DFT results

Compound; Space group; Case; Theory; Energy relative to the unstrained cell [meV/atom]; Uniaxial stress, positive in tension [GPa]
Zn4SSe2Te; I-4; +1.5% uniaxial strain along [100]; Stillinger-Weber (force field); 1.149; 1.050